{"formula": "YScWN4", "sg": "Pnma, orthorhombic", "xc": "DFT (r2SCAN)", "mass density [g/cc]": 6.20, "E_hull (compound itself excluded from the hull) [meV atom⁻¹]": -9, "cohesive energy E_c [eV per atom]": 6.54}
{"formula": "ReAu2AlSi", "sg": "P4/nmm, tetragonal", "xc": "DFT (r2SCAN)", "shear modulus of elasticity [GPa]": 75, "Young's modulus (Y) [GPa]": 199}